First-principles data

VO2 in P42nm, u: 6.1, double counting: following, bands: r2scan, kelvin: 600 / r²SCAN+DMFT at 600 K with U = 6.1 eV / relative change in resistivity for a tenfold reduction in the assumed scattering rate 49 %
orthorhombic NiBeSi in Pnma / PBEsol / average volume per atom 10.2 Å3/atom
Ta3BC2 in P-3m1, (01-12) surface / r2SCAN / vacuum work function 3.80 eV
hexagonal thallium(I) hexafluorosilicate in P6₃mc, (0001) face / r²SCAN+rVV10 / surface energy 0.23 J m-2
hexagonal Y₄Sc₃Mg in P-6m2 / PBEsol / modulus of rigidity (G) 17 GPa / elastic modulus 46 GPa
CuPt-ordered In₂AsP in R3m / HSE06 / calculated Eg^dir 0.77 eV / ρ 5.15 g/cm³ / E_hull (compound itself excluded from the hull) 8 meV per atom
rhombohedral LiInSeS in R3m / r2SCAN / optical dielectric constant calculated with r2SCAN 6.70
Sm2O2Te in I4/mmm / r²SCAN+rVV10 / ρ 7.55 g/cm³ / E_hull (compound itself excluded from the hull) -172 meV per atom
ZnMnS2 in P-4m2, temperature: 300 / Boltzmann equation in r²SCAN+rVV10 (remark: without scattering by spins) / average lattice thermal conductivity at 300 K (r2SCAN+rVV10) 20.5 W/m·K / lattice thermal conductivity along the least conductive direction at 300 K (BTE, r2SCAN) 19.11 W/m·K / highest-to-lowest directional ratio of lattice thermal conductivity κl at 300 K obtained by solving the BTE with r2SCAN force constants 1.11
hexagonal BaCaAg₄ in P6/mmm, (11-24) face / r2SCAN / vacuum work function 2.87 eV
FeB-type HfB in Pnma, (001) surface / r2SCAN / vacuum work function 3.37 eV
Cu2AsPS2 in P31, (10-10) surface / r2SCAN / surface energy 0.45 J m-2
monoclinic KCuFe(PO₄)₂ in P2₁/c / r²SCAN+U / total magnetic moment per atom 0.00 Bohr magnetons per atom
rhombohedral Ca₂Mg₆SnN₆ in R-3 / r2SCAN / ΔHf -0.71 eV per atom
tetragonal LaTiN₂ in P4/nmm, double counting: following, bands: r2scan, kelvin: 600, wavelength: 5000 / r²SCAN+DMFT at 600 K with no U on the anions / paramagnetic gap from the DMFT optics calculation 0.0 eV / DMFT reflectance at 5000 nm 94 % / share of incident solar energy absorbed by a flat surface in DMFT 56 % / DMFT-calculated visible light transmission (VLT) through a 10 nm metal layer 50 %
monoclinic TiWO₄ in P2₁/c / r²SCAN+rVV10 / current spin polarization (I_maj − I_min)/(I_maj + I_min) 0.00 % / r.m.s. velocity on the Fermi surface 2.07 10⁵ m/s / minimum plasma frequency over all directions 0.90 eV / resistivity–mean free path product 57.3 10⁻¹⁶ Ω m² / ρλ figure of merit along the optimum axis 45.2 10⁻¹⁶ Ω m² / resistivity–mean free path product along the least favorable axis 117.8 10⁻¹⁶ Ω m²
Ta5GaSn2 in I4/mcm / r²SCAN+rVV10 / ΔHf -0.16 eV per atom
trigonal hafnium selenite in P-3 / DD-RSH-CAM with spin-orbit coupling / calculated band-gap energy 6.82 eV
tetragonal lithium telluride in P4/nmm / r2SCAN / calculated Eg^dir 2.97 eV / calculated band gap in the presence of spin-orbit coupling 2.32 eV
rhombohedral SiAsH in R3m / HSE06+D3 / calculated band-gap energy 2.33 eV
trigonal Pd₂Hg in P-3m1, (10-10) face / r²SCAN+rVV10 / surface energy 1.15 J m-2
CaIr2P2 in I4/mmm, (001) surface / r2SCAN / surface energy 0.57 J m-2
hexagonal MnZn₃ in P6₃/mmc, (0001) face / r2SCAN / surface energy 1.03 J m-2
orthorhombic Mg₆Cu₂Zn in Immm / Meep, on r²SCAN / extinction ratio of the wire grid at 193 nm -1.5 dB / 193 nm transmittance as a wire-grid polarizer 21 %